the reaction cyclo[CH2CH2CH2CH2CH2]* → cyclo[CH2CH2CH2CH2CH]* + H* on Mo(321) by rev-vdW-DF2 (remark: not checked against measurements) => reaction energy (each species adsorbed separately) -1.01 eV
methylated amorphous SiO2 as a model for SiOCH, with 2.8 Si–CH3 nm⁻² and 1.4 OH nm⁻², reaction O-H* + RuCpEt(CO)2 → O-Ru(C5H5)(CO)2* + C2H6 (RuCpEt(CO)2 = dicarbonyl(cyclopentadienyl)(ethyl)ruthenium) at a full inhibitor layer of (dimethylamino)trimethylsilane (bound by SiMe3(NMe2) + H* → SiC3H9* + C2H7N; 0.7 per nm²), lateral cell area: 1.45 nm² by rev-vdW-DF2//r2SCAN+rVV10 (remark: not checked against measurements; one patch of a glass that a learned potential made; the slab may have a lower form) => reaction energy (from the separated reactants to the adsorbed products) 0.17 eV, reaction energy (from the separated reactants to the separated products) 0.43 eV
decomposition of chemisorbed or physisorbed CH3CH2NHCH3 to surface-bound CH3CHNHCH3 and H on Ni/Si-terminated NiSi(111) by r2SCAN+rVV10//rev-vdW-DF2 (remark: not checked against measurements) => reaction energy (each species adsorbed separately) -0.43 eV
reaction Rh(cod)(Cp)* → Rh(cod)* + (Cp)* on Rh(111), cod: 1,5-cyclooctadiene by r2SCAN+rVV10//rev-vdW-DF2 (remark: this method puts whole depositions too far uphill; the slab's lower magnetic state isn't used) => reaction energy (each species adsorbed separately) -2.19 eV
reaction between AlI2 and Ni(tmeda)Cl2 giving AlClI2 and Ni(tmeda)Cl on the Al/Ni-terminated (110) facet of NiAl (all species adsorbed), tmeda: tetramethylethylenediamine by optB88-vdW//rev-vdW-DF2 (remark: this method puts whole depositions too far uphill; a pose with a barely broken bond is lower) => reaction energy (each species adsorbed separately) -1.20 eV
bare Co(0001), reaction Ta(NMe2)5 → Ta(NMe2)4* + NMe2* (Ta(NMe2)5 = pentakis(dimethylamido)tantalum), 0.84 nm² cell by r2SCAN+rVV10 (remark: not checked against measurements) => reaction energy (from the separated reactants to the adsorbed products, with the surface annealed) -1.38 eV
decomposition of the BN adsorbate to B and N adatoms on silicon-terminated NbSi2(10-12) by rev-vdW-DF2 (remark: not checked against measurements; the surface itself rearranges) => reaction energy (each species adsorbed separately) -0.08 eV
splitting of chemisorbed WI4 into adsorbed WI3 and an iodine adatom on Si-terminated WSi2(112) with the tetragonal structure by optB88-vdW//rev-vdW-DF2 (remark: this method puts whole depositions too far uphill; the surface itself rearranges) => reaction energy (each species adsorbed separately) -1.70 eV
1,3-CHD* → cyclo[CH2CHCHCHCHCH]* + H* on the Ir(211) surface, chd: 1,3-cyclohexadiene by RPBE//rev-vdW-DF2 (remark: not checked against measurements) => reaction energy (each species adsorbed separately) -0.27 eV
the reaction Ta(NH)Br5* → Ta(NH)Br4* + Br* on N-terminated ε-TaN(10-11) by optB88-vdW//rev-vdW-DF2 (remark: this method puts whole depositions too far uphill) => reaction energy (each species adsorbed separately) -2.86 eV
AlH2F* dissociation to AlHF* + H* at the (0001) surface of ruthenium by rev-vdW-DF2 (remark: this method puts whole depositions too far uphill) => reaction energy (each species adsorbed separately) -0.05 eV
CH3C(N)NC(ads) → CH3CN(ads) + CN(ads) on mixed-terminated (Al/Co) CoAl(110) by r2SCAN+rVV10//rev-vdW-DF2 (remark: not checked against measurements; the energy of spin polarization is rev-vdW-DF2's; the program warned about an electronic state; the slab's lower magnetic state isn't used) => reaction energy (each species adsorbed separately) -0.66 eV
splitting of surface-bound SiCl3N(C(CH3)(NCH(CH3)2))(CH(CH3)2) into surface-bound SiCl3 and N,N'-diisopropylacetamidinate fragments on the Si-terminated (111) face of CoSi2, iPr-amd: N,N'-diisopropylacetamidinate by optB88-vdW//rev-vdW-DF2 (remark: not checked against measurements; a lower, chelated state may have been missed) => reaction energy (each species adsorbed separately) -1.34 eV
hydroxylated m-ZrO2(-111) slab carrying 4.5 bridging OH per nm², reaction O-H* + MoO2Cl2 → O-MoO2Cl* + HCl at a full inhibitor layer of ethanol (bound by EtOH + OH* → C2H5O* + H2O; 4.5 per nm²), less one molecule per cell,, lateral cell area: 1.33 nm² by rev-vdW-DF2//r2SCAN+rVV10 (remark: not checked against measurements; the separated products may be too high) => reaction energy (from the separated reactants to the separated products) -0.93 eV
dissociation of adsorbed SiCl3OH into adsorbed SiCl3 and OH on Si-terminated hexagonal MoSi2(10-11) by RPBE//rev-vdW-DF2 (remark: not checked against measurements) => reaction energy (each species adsorbed separately) 0.01 eV
amorphous Al2O3 with 7.2×10¹⁴ OH/cm², reaction O-H* + Mo(PhEt)2 → O-Mo(PhEt)(PhEt·H)* (Mo(PhEt)2 = bis(ethylbenzene)molybdenum) at a full inhibitor layer of ethanol (bound by EtOH + OH* → C2H5O* + H2O; 5.4 per nm²), lateral cell area: 1.11 nm² by rev-vdW-DF2//r2SCAN+rVV10 (remark: not checked against measurements; a spectator ligand has slipped on or left its metal; one patch of a glass that a learned potential made; the slab has a lower form) => reaction energy (from the separated reactants to the adsorbed products) 2.77 eV
AlH(CH3)Br* → Al(CH3)Br* + H* on the Al-terminated Al3Ti(110) surface by rev-vdW-DF2 (remark: this method puts whole depositions too far uphill) => reaction energy (each species adsorbed separately) -0.01 eV
CH3CH(ads) → CH3(ads) + CH(ads) on mixed-terminated (Al/Ir) IrAl(110) by r2SCAN+rVV10//rev-vdW-DF2 (remark: not checked against measurements) => reaction energy (each species adsorbed separately) 0.30 eV
Rh(CH2CHCH2)(CO)2(ads) → Rh(CO)2(ads) + CH2CHCH2(ads) on mixed-terminated (Al/Rh) RhAl(110) by optB88-vdW//rev-vdW-DF2 (remark: this method puts whole depositions too far uphill) => reaction energy (each species adsorbed separately) -0.26 eV
CH3C(C)CH3* → CH3C(C)CH2* + H* on the Si-terminated TaSi2(10-12) surface by rev-vdW-DF2 (remark: not checked against measurements; the surface itself rearranges) => reaction energy (each species adsorbed separately) -0.24 eV
CH2C(C)O(a) → CH2CO(a) + C(a) on the platinum (111) surface by r2SCAN+rVV10//rev-vdW-DF2 (remark: not checked against measurements) => reaction energy (each species adsorbed separately) -0.52 eV
CH2CH_ad → C2H2_ad + H_ad on RhSi(011) (MnP-type, Si-terminated, axes b < a < c) by r2SCAN+rVV10//rev-vdW-DF2 (remark: not checked against measurements) => reaction energy (each species adsorbed separately) -0.02 eV
clean monoclinic HfO2(001) surface, etch step HF(g) → F (on 2 Hf) + H (on 1 O) (HF splitting its H-F bond, starting over Hf and O), lateral cell area of 1.06 nm² by RPBE//r2SCAN+rVV10 (remark: not checked against measurements; the surface is metastable, as it has a lower form) => reaction energy (from the separated reactants to the product) -1.23 eV
otherwise clean Si(001)-2×1 with its in-plane lattice constant strained by +3.0%, reaction SiH2* → SiH* + H* (decomposition of an adsorbed fragment; the group's H moves to a surface Si atom that is two bonds from its site) bridging the two atoms of one dimer (Si and Si), 2.51 nm² slab cell by r2SCAN+rVV10 (remark: not checked against measurements; a bare dimer is flat rather than buckled in some state; on this stretched face a flat dimer may be lower; the path was followed in a higher electronic state) => reaction energy 0.03 eV
dissociation of cyclo[CH2CH2CH2CH2CHCH]* into cyclo[CH2CH2CH2CHCHCH]* and H* on Si-terminated C54-TiSi2(111) by rev-vdW-DF2 (remark: not checked against measurements) => reaction energy (each species adsorbed separately) 0.41 eV
the reaction Ti(N(CH3)2)2Cl2* + H* → Ti(N(CH3)2)Cl2* + HN(CH3)2* on N/Ti-terminated TiN(100) by rev-vdW-DF2 (remark: this method puts whole depositions too far uphill) => reaction energy (each species adsorbed separately) 0.46 eV
Si28B6P4O75 glass (a borophosphosilicate with Si, B and P in the atomic proportions 14:3:2), reaction Si-O + H2 → Si-H + H-O of one molecule with one Si-O bond, attack on the Si of an SiO4 unit at one 1.61 Å bond chosen for a low saddle point, leaving O shared by 2 Si with a bridging angle of 149° by r2SCAN+rVV10 (remark: this method missed its lab check on reaction energies; the glass is a bond-switching model) => reaction energy (from the free gas and the empty glass, negative if favourable) 0.91 eV
amorphous WO3 slab with a surface OH density of 4.1 per nm², modeling the native oxide on tungsten, reaction EtOH → OEt* + H* (by O-H scission; EtOH = ethanol), lateral cell area: 1.46 nm² by ωB97M-V//r2SCAN+rVV10 (remark: not checked against measurements; one patch of a glass that a learned potential made) => reaction energy (from the separated reactants to the adsorbed products) -0.55 eV
bare Cu(111), reaction AlMe3 → AlMe2* + Me* (AlMe3 = trimethylaluminium), 0.88 nm² cell by optB88-vdW//r2SCAN+rVV10 (remark: not checked against measurements) => reaction energy (from the separated reactants to the adsorbed products) -0.69 eV
amorphous MoO3 with 4.1 OH per nm² (a model of molybdenum's native oxide), reaction MoCl5 → MoCl4* + Cl* at a full inhibitor layer of ethanol (bound by EtOH + OH* → C2H5O* + H2O; 3.4 per nm²), less one molecule per cell,, 1.46 nm² cell by rev-vdW-DF2//r2SCAN+rVV10 (remark: not checked against measurements; one patch of a glass that a learned potential made) => reaction energy (from the separated reactants to the adsorbed products) -1.35 eV
native copper oxide modeled as Cu2O(100) with 5.6 bridging OH nm⁻², reaction Ru(PhEt)(Et-chd) → C16H21Ru* + H* (by C-H scission; Ru(PhEt)(Et-chd) = (1-ethyl-1,4-cyclohexadiene)(ethylbenzene)ruthenium), lateral cell area: 1.43 nm² by optB88-vdW//r2SCAN+rVV10 (remark: not checked against measurements) => reaction energy (from the separated reactants to the adsorbed products) 0.16 eV
bare W(110) slab, reaction [C5H7O2]* + Ru(tmm)(CO)3 → [C5H7O2]Ru(tmm)(CO)2* + CO (Ru(tmm)(CO)3 = tricarbonyl(trimethylenemethane)ruthenium) at a full inhibitor layer of acetylacetone (enol) (bound by Hacac → C5H7O2* + ½ H2; 2.7 per nm²), lateral cell area: 1.48 nm² by rev-vdW-DF2//r2SCAN+rVV10 (remark: not checked against measurements) => reaction energy (from the separated reactants to the adsorbed products) 0.91 eV, reaction energy (from the separated reactants to the separated products) 2.49 eV